Task: estimate the LC-ωPBE-D3(BJ)/SMD//B3LYP-D4 result for the aqueous cleavage of the Y-O bond of Y(OH)2(H2O)-OSi(OH)3 (a cluster model of a silicate of Y) by water (3 further explicit waters, in pure water, hydrolysis) (remark: this method missed its lab check; the metal has fewer neighbors than in many solids, so may react far more easily than its film; the metal may hold too few waters; ωB97M-V's barriers on metals are below measured ones; forms with a further bridge, which can be much lower, were left out).
Answer: Gibbs free energy barrier at 25 °C (largest rise from the reactants or any preceding minimum) 45.6 kJ/mol and log10(k_Eyring/s⁻¹) per bond at 25 °C in pure water 4.8

Q: What does DFT-r2SCAN give for amorphous Ta36Si14N50 with one added Pt atom (relaxed from the largest voids, mean over sites) (remark: a learned potential made the glass)?
A: The Bader charge of Pt at its equilibrium site is -0.74 e, the volume of the Bader basin of Pt at its resting site is 20.4 Å^3, the Pt magnetic moment at the energy minimum is 0.0 μB and the relaxed NN distance around Pt is 2.09 Å.

Task: estimate the PBEsol (partly with r2SCAN force constants) + T-matrix and Boltzmann transport result for Sb on P's site in zinc-blende InP (F-43m) (neutral) (remark: the same calculation in r2SCAN missed its lab check).
Answer: defect concentration n_d that lowers κ_L by 10% at 300 K 2.4e+18 cm⁻³ and defect concentration n_d that lowers κ_L by 50% at 300 K 7.2e+19 cm⁻³

Q: What does rev-vdW-DF2 give for the splitting of surface-bound N2H4 into 2 surface-bound NH2 fragments on the (111) face of rhodium already carrying 2.0 CH2CHCH2 per square nanometer (1.01 nm² cell) (remark: not checked against measurements)?
A: The ΔE_rxn (species adsorbed separately) is -1.48 eV.

Q: What does optB88-vdW//r2SCAN+rVV10 give for the reaction O-H* + HfCp(NMe2)3 → O-Hf(C5H5)(NMe2)2* + HNMe2 (HfCp(NMe2)3 = (cyclopentadienyl)tris(dimethylamido)hafnium) at a full inhibitor layer of acetylacetone (enol) (bound by Hacac + OH* → C5H7O2* + H2O; 3.3 per nm²) on amorphous HfO2 with 6.7×10¹⁴ OH/cm² (1.19 nm² cell) (remark: not checked against measurements; a higher saddle may lie on the way; a surface atom is drawn up, over an unknown barrier; an unconfirmed saddle; one patch of a glass that a learned potential made)?
A: The TS energy relative to separated reactants is 1.16 eV, the E_TS − E_IS, with the adsorbed state as initial state (IS) is 2.15 eV and the TS energy on the inhibited surface relative to that on the uninhibited surface, each at its best site is 2.90 eV.

Q: What does PBE0-D3(BJ) give for the gas-phase reaction Zn(tBu)2 → ZnH(tBu) + Me2C=CH2 (remark: not checked against measurements)?
A: The H_TS − H_reactants at 298 K, single step is 181.7 kJ/mol and the one-step activation entropy at 298 K and 1 bar is 10 J/(mol K).

Task: estimate the DFT-PBEsol result for the aluminum vacancy on the Al/Rh-terminated (110) face of RhAl in the CsCl structure (ideal cut) (remark: the same calculation in r2SCAN missed its lab check on pure metals' adatoms; a lower path may exist).
Answer: migration barrier across [001] 2.31 eV and E_f + E_m, diffusion ⊥ [001], stoichiometric, 300 °C 4.27 eV

Task: estimate the r2SCAN on r2SCAN+rVV10 geometries result for an N atom (in C2H6N; bonded to 2 C, and to 2 In of the surface) of the adsorbed product of the step SiMe3(NMe2) → SiMe3* + NMe2* on clean (111) facet of bixbyite-structured In2O3 (coverage 0.56 per nm²) (remark: the product may have lower forms).
Answer: ground-state QTAIM charge of N -1.20 e, Bader charge on core-ionised N, counting the hole's positive charge -1.17 e and increase in the adsorbate's Bader electron population with the core hole (an overestimate of the charge transfer) 0.37

Task: estimate the LAK on r2SCAN geometries result for an O atom (neighbours In at 2.04 Å (which has 3 O), In at 2.07 Å (5 O), In at 2.10 Å (6 O); 2.98 Å from the defect) at an O vacancy holding one H (charge 0; as H on metal; the missing O was bonded to 1 In and 2 Ga; nearest metals In at 1.6 Å, Ga at 2.0 Å, Ga at 2.7 Å, Ga at 3.5 Å and In at 3.7 Å) in amorphous In-Ga oxide (In:Ga = 1:1) (remark: not checked against measurements; a learned potential made the glass; this form is never the stable one in HSE06).
Answer: ¹⁷O isotropic hyperfine coupling constant -40.1 MHz, smallest-magnitude principal component of the oxygen-17 hyperfine interaction -28.1 MHz, ¹⁷O HFC tensor principal value of intermediate magnitude -28.9 MHz and principal value of A(¹⁷O) with the largest magnitude -63.2 MHz

Q: What does PBEsol on HSE06 geometries give for the complex formed by Al at the Si position and Al at the Si position in alpha-quartz silica (charge -1, spin 1/2, about C1 symmetry, nucleus: O with 1 Si at 1.58 Å and 1 Al at 1.70 Å, 2.73 Å from the atom with the most spin)?
A: The ¹⁷O Fermi contact term is -1.38 MHz, the uniaxial hyperfine constant b of the oxygen-17 nucleus (A∥ = a + 2b) is -15.3 MHz, the quadrupolar coupling constant χ of oxygen-17 is -3.00 MHz and the net unpaired spin inside the atomic Voronoi polyhedron is 0.096 electrons.

Task: estimate the HSE06 ΔSCF on r2SCAN+rVV10 geometries result for a C atom (bonded to 2 H and 2 C) of intact adsorbed EtCOOH on bare Si(100), with buckled dimers (p(2×2)) (coverage 0.85 per nm²).
Answer: C 1s BE (vs. E_vac of the adsorbate-free surface, one-point calibration to experiment) 289.47 eV

Task: estimate the LC-ωPBE-D3(BJ)/SMD//B3LYP-D4 with no outer waters result for the aqueous conversion of [Zr(C3H4O3)(OH)2(H2O)3] (distorted pentagonal bipyramidal, singlet, ligand bound by 1 alcohol O and 1 carboxyl O) to [Zr(C3H5O3)(OH)3(H2O)] (octahedral, singlet, ligand bound by 1 alcohol OH and 1 carboxyl O, protonated at coordinated alcohol O) (balanced by liquid water; ligand, in any protonation state: L-lactate) (remark: not checked against measurements).
Answer: standard Gibbs energy difference (products − reactants) at 25 °C -20.3 kJ/mol

Q: What does r2SCAN with semicore states give for an O atom (bonded to 1 Ga and 3 Zn at 1.86 to 2.09 Å) in amorphous phase of In-Ga-Zn-O with 1:3:6 cation stoichiometry (defect-free, quenched sample 1) (remark: such values missed their lab check; a learned potential made the glass)?
A: The ¹⁷O quadrupole coupling constant (C_Q) is -2.30 MHz.

Task: estimate the PBE0-D3(BJ)//ωB97X-D3(BJ) result for dissociative electron ionisation of an isolated TaCl2Br3 molecule into TaCl2Br2⁺, atomic bromine and 2 outgoing electrons (remark: not checked against measurements).
Answer: thermochemical threshold at 0 K 9.92 eV

Task: estimate the transition-state theory with Eckart tunneling on ωB97M-V//ωB97X-D3(BJ) result for the gas-phase silylation reaction TaCl5 + SiHCl3 → Ta(SiCl3)Cl4 + HCl (remark: not checked against measurements).
Answer: base-10 logarithm of the high-pressure-limit probability of reaction per collision at 100 °C -27.2, base-10 logarithm of the high-pressure-limit probability of reaction per collision at 200 °C -22.7, base-10 logarithm of the high-pressure-limit probability of reaction per collision at 300 °C -19.7 and base-10 logarithm of the high-pressure-limit probability of reaction per collision at 400 °C -17.6

Q: What does HSE06 on r2SCAN geometries give for an O atom (bonded to 2 In and 2 Zn; 3.85 Å from the defect) at an O vacancy holding one H (charge -1; as H on metal; the missing O was bonded to 1 Ga and 2 Zn; nearest metals Zn at 1.6 Å, Ga at 1.7 Å, Zn at 2.1 Å, Zn at 2.8 Å and Zn at 3.7 Å) in low-density a-InGaZnO4 (ρ = 5.24 g/cm³) (remark: such values missed their lab check; a learned potential made the glass; it may ionize in a larger cell; metals trap two of the electrons, and in HSE06 such forms are almost never as stable as charge +1; the sign means little, as η is near 1)?
A: The ¹⁷O quadrupole coupling constant (C_Q) is 1.43 MHz.